First-principles data

We ran DFT (PBEsol) on Pb3Sn (C2/m) (remark: doubtful: the k-mesh, or the interpolation on it, may be too coarse) and found that its length of lattice vector a is 5.942 Å, its lattice constant b is 3.538 Å, its lattice parameter c is 11.39 Å, its mean distance to the closest neighbouring atom is 3.368 Å and its conventional unit-cell parameter β is 102.7 °.